[HSE06//r2SCAN+rVV10] H-passivated Si(111) (one H per top Si atom) in which 5.2 H/nm² have been swapped for F, A = 1.15 nm² per surface cell (remark: r2SCAN+rVV10 missed its lab check on level shifts): VBM of the upper half of the slab vs. vacuum = -6.42 eV, local LUMO energy in the slab's upper half (vacuum level as zero) = -4.77 eV
[HSE06//r2SCAN+rVV10] AlN(10-10), with one OH on each top Al and one H on each top N, after adsorbing 8.6 HF per nm², A = 0.93 nm² per surface cell (remark: a rebuilt layer, which a real surface needn't reach; the starting surface has a lower form): VBM of the upper half of the slab vs. vacuum = -5.73 eV, local LUMO energy in the slab's upper half (vacuum level as zero) = -0.73 eV
[r2SCAN+rVV10] fluorinated bixbyite In2O3(111), with 3.4 bridging F per nm², A = 1.78 nm² per surface cell: VBM of the upper half of the slab vs. vacuum = -7.25 eV, local LUMO energy in the slab's upper half (vacuum level as zero) = -5.48 eV
[r2SCAN+rVV10] a rearranged form of amorphous SiO2 with OH, after replacing 4.1 OH per nm² by Cl, 1.45 nm² cell (remark: a rebuilt layer, which a real surface needn't reach; one patch of a glass that a learned potential made): VBM of the upper half of the slab vs. vacuum = -8.54 eV, local LUMO energy in the slab's upper half (vacuum level as zero) = -2.13 eV
[HSE06//r2SCAN+rVV10] initially bare amorphous InGaZnO4, after adsorbing 7.7 HCl per nm², 1.16 nm² cell (remark: a rebuilt layer, which a real surface needn't reach; one patch of a glass that a learned potential made): VBM of the upper half of the slab vs. vacuum = -8.35 eV, local LUMO energy in the slab's upper half (vacuum level as zero) = -4.06 eV
[HSE06//r2SCAN+rVV10] initially bare (110) surface of rutile TiO2 after exchanging 1.7 oxygen atoms per square nanometer for 2 chlorine atoms apiece, A = 1.15 nm² per surface cell (remark: a rebuilt layer, which a real surface needn't reach; sensitive to the slab's thickness): VBM of the upper half of the slab vs. vacuum = -8.94 eV, local LUMO energy in the slab's upper half (vacuum level as zero) = -5.47 eV
[HSE06//r2SCAN+rVV10] reconstructed clean β-Si3N4(0001) surface after replacement of 2.0 N atoms per nm² with 3 Cl each, A = 1.50 nm² per surface cell (remark: a rebuilt layer, which a real surface needn't reach): VBM of the upper half of the slab vs. vacuum = -7.67 eV, local LUMO energy in the slab's upper half (vacuum level as zero) = -1.80 eV
[r2SCAN+rVV10] hydroxylated rutile SnO2(110), with 4.7 terminal OH and 4.7 bridging OH per nm², after adsorbing 1.6 HCl per nm², A = 1.29 nm² per surface cell (remark: sensitive to the slab's thickness): VBM of the upper half of the slab vs. vacuum = -7.51 eV, local LUMO energy in the slab's upper half (vacuum level as zero) = -5.34 eV
[r2SCAN+rVV10] a rearranged form of bare β-Ga2O3(010), after replacing 0.7 O per nm² by 2 Br each, 1.37 nm² cell (remark: a rebuilt layer, which a real surface needn't reach): VBM of the upper half of the slab vs. vacuum = -6.75 eV, local LUMO energy in the slab's upper half (vacuum level as zero) = -4.58 eV
[r2SCAN+rVV10] amorphous HfO2 with an initial OH coverage of 6.7 nm⁻², after substitution of 0.8 OH/nm² by Cl, A = 1.20 nm² per surface cell (remark: one patch of a glass that a learned potential made): VBM of the upper half of the slab vs. vacuum = -6.30 eV, local LUMO energy in the slab's upper half (vacuum level as zero) = -1.84 eV
[r2SCAN+rVV10] 4H-SiC(0001), with one H on each top Si atom, after replacing 1.0 H per nm² by F, 0.98 nm² cell (remark: on the hexagonally stacked one of this polytype's two terraces; this method missed its lab check on level shifts): VBM of the upper half of the slab vs. vacuum = -6.57 eV, local LUMO energy in the slab's upper half (vacuum level as zero) = -3.49 eV
[HSE06//r2SCAN+rVV10] Si0.5Ge0.5(100), with OH on each dimer's Si and H on its Ge, on alternate sides of the row, 1.23 nm² cell (remark: one random arrangement of the alloy): VBM of the upper half of the slab vs. vacuum = -4.96 eV, local LUMO energy in the slab's upper half (vacuum level as zero) = -3.23 eV
[HSE06//r2SCAN+rVV10] (0001) surface of α-Al2O3 with 15.3 HCl per nm² adsorbed on the clean surface, A = 1.37 nm² per surface cell (remark: a rebuilt layer, which a real surface needn't reach): VBM of the upper half of the slab vs. vacuum = -8.51 eV, local LUMO energy in the slab's upper half (vacuum level as zero) = -2.71 eV
[HSE06//r2SCAN+rVV10] reconstructed, F-bearing fluorinated monoclinic ZrO2(-111) after substitution of F for O (1.5 O sites per nm², 2 F per site), A = 1.33 nm² per surface cell (remark: a rebuilt layer, which a real surface needn't reach): VBM of the upper half of the slab vs. vacuum = -9.81 eV, local LUMO energy in the slab's upper half (vacuum level as zero) = -3.77 eV
[HSE06//r2SCAN+rVV10] reconstruction of the F-bearing fluorinated (10-10) face of hexagonal wurtzite ZnO, after HF adsorption (6.0 molecules nm⁻²), A = 1.34 nm² per surface cell (remark: a rebuilt layer, which a real surface needn't reach): VBM of the upper half of the slab vs. vacuum = -8.26 eV, local LUMO energy in the slab's upper half (vacuum level as zero) = -4.78 eV
[HSE06//r2SCAN+rVV10] GaN(0001) with 75% of the surface Ga atoms terminated by OH and 25% by H2O, after adsorption of 1.0 HF/nm², A = 1.05 nm² per surface cell (remark: the polar slab has an unscreened field; the starting surface has a lower form): VBM of the upper half of the slab vs. vacuum = -7.25 eV, local LUMO energy in the slab's upper half (vacuum level as zero) = -3.04 eV